DFT results

With RPBE//r2SCAN+rVV10, we obtain for the reaction H(surface) + 1/2 Cl2(g) → Cl(surface) + 1/2 H2(g) on Ge(111), with one H on each top Ge atom, after replacing 7.2 H per nm² by Cl (1.25 nm² cell) (remark: r2SCAN+rVV10 missed its lab check on metals) a mean reaction energy (from zero up to this coverage) of -1.30 eV.